{"formula": "nitrogen substituting for oxygen in amorphous InGaZnO4 generated with a cooling rate of 3 K/ps", "case": "at an O site originally bonded to Ga at 1.84 Å, Ga at 1.86 Å, In at 2.20 Å", "xc": "r²SCAN", "remark": "a learned potential made the glass; not checked against measurements, and a related check on crystals missed; one site in one model", "energy of the oxygen vacancy filling reaction with half a molecule of N2 (defect charge 0 unfilled and -1 filled, Fermi level at the conduction band minimum, negative if favoured) [eV]": -0.80, "energy of the oxygen vacancy filling reaction with half a molecule of N2 (defect charge +2 unfilled and -1 filled, Fermi level at the conduction band minimum, negative if favoured) [eV]": -2.03}
{"formula": "single W-for-Cu substitution 3.5 Å under the terminating Al plane of θ-CuAl2(001)", "xc": "RPBE on rescaled rev-vdW-DF2 geometries", "remark": "the same calculation in rev-vdW-DF2 missed its lab check on pure metals", "W_Cu defect formation energy with chemical potentials from solid W and solid Cu [eV]": 1.80}
{"formula": "gaseous HOCH2CH2OH", "case": "name: ethylene glycol", "xc": "CCSD(T)//ωB97X-D3(BJ)", "IE_v [eV]": 10.71, "ionization energy (adiabatic) [eV]": 9.72}
{"formula": "AlCl3 adsorbed on the clean m-ZrO2(-111) surface", "case": "coverage 0.75 per nm², intact", "xc": "r2SCAN+rVV10", "remark": "at best metastable, as a reacted form is lower in r2SCAN+rVV10", "surface preparation energy (distortion to the adsorption geometry) [eV]": 0.80, "E(adsorbate in adsorbed geometry) − E(relaxed free adsorbate) [eV]": 0.92, "interaction energy (E_int) of the distorted fragments, adsorbate and surface [eV]": -5.22, "E_c^nl contribution to E_ads [eV]": -0.40, "change in vibrational zero-point energy (ZPE) due to adsorption [eV]": 0.04, "highest harmonic wavenumber of the adsorbate [cm^-1]": 806}
{"formula": "the gas-phase dissociation IrH → Ir + H", "xc": "r2SCAN-D4//ωB97X-D3(BJ)", "remark": "not checked against measurements; includes a large, rough spin-orbit shift", "BDE at 0 K [eV]": 3.13}
{"formula": "polar orthorhombic (Pca21) Hf0.5Zr0.5O2 with Ti on 6.25% of the cation sites", "case": "(111) film at -2% biaxial strain, one quasi-random Hf15Zr15Ti2O64 cell, single domain, axis 1 the long one and 3 along the polarization as counted from fluorite", "xc": "r2SCAN+rVV10", "remark": "not checked against measurements", "effective piezoelectric coefficient d33,f of a clamped film along the film normal [pm/V]": -2.69}
{"formula": "gas-phase dissociative ionization e⁻ + AsH2(OEt) → AsH(OEt)⁺ + H + 2 e⁻", "xc": "PBE0-D3(BJ)//ωB97X-D3(BJ)", "remark": "not checked against measurements", "thermochemical onset at 0 K [eV]": 10.71}
{"formula": "an adatom of O on free-standing monolayer 2H-MoTe2", "xc": "r2SCAN+rVV10", "remark": "the same atoms are lower as another defect; not checked against measurements", "uncharged-defect formation energy (μ from O2 gas) [eV]": 0.08}